1. heavily bismuth-doped GaN (P63mc, 2.78% of the nitrogen replaced, 1.2×10²¹ dopant atoms/cm³), periodic neutral impurities, r2SCAN lattice of the undoped host, spin-orbit coupling neglected: HSE06 on r2SCAN geometries (remark: not checked against measurements) computed mean energy of the lowest Bi p level in the gap (above the valence band edge) 0.95 eV, computed bottom of the lowest Bi p level in the gap (above the valence band edge) 0.82 eV, computed top of the lowest Bi p level in the gap (above the valence band edge) 1.08 eV, filling of the lowest Bi p level in the gap 100 %, share on Bi of the lowest Bi p level in the gap 36 %